Ti₆MoWFe₄ [I4/mmm] | r2SCAN meta-GGA | E_form: -0.1 eV atom⁻¹
MnCoNi4 [Pmmm] | SCAN+rVV10 (remark: doubtful: it includes the strain energy of another functional's geometry) | E_form: -0.1 eV atom⁻¹
Co₂Al [P6₃/mmc] | BEEF-vdW | E_form: -0.2 eV atom⁻¹
Ta₅Mn₄Co [P4/mmm] | GGA-PBEsol | E_form: -0.2 eV atom⁻¹
CsAg3F6 [Cmmm] | DFT-LDA | E_form: -1.6 eV atom⁻¹
YLuGe₂O₇ [C2] | r2SCAN meta-GGA | E_form: -2.9 eV atom⁻¹
PdNiCuSn [Pmmm] | DFT-LDA | E_form: -0.3 eV atom⁻¹
Ca8Pd [Fm-3m] | HSE06 hybrid DFT | E_form: -0.2 eV atom⁻¹
Sn₂As₂Se [R-3m] | r²SCAN+D3(BJ) | E_form: 0.1 eV atom⁻¹
Zr3HfSb2As2 [P-6m2] | r2SCAN meta-GGA | E_form: -1.1 eV atom⁻¹
Ga₇N₅P₂ [I-4m2] | GGA-PBEsol | E_form: -0.4 eV atom⁻¹
Sn4S2Se5Te [P3m1] | DFT-LDA | E_form: -0.3 eV atom⁻¹